{"formula": "Rb2PtAs2", "sg": "Cmcm", "xc": "HSE06 with spin-orbit coupling", "HSE06 direct–fundamental gap difference including SOC [eV]": 0.02, "HSE06 band gap reduction due to spin-orbit coupling [eV]": 0.03}